We ran rev-vdW-DF2 on the OCH(O)NCHO/Cu(111) adsorption system and found that its shortest bond from adsorbate O to surface Cu is 1.99 Å, its shortest bond from adsorbate N to surface Cu is 1.92 Å, its longest O-C bond length within the adsorbate is 1.42 Å, its longest C-H bond length within the adsorbate is 1.11 Å and its longest C-N bond length within the adsorbate is 1.45 Å.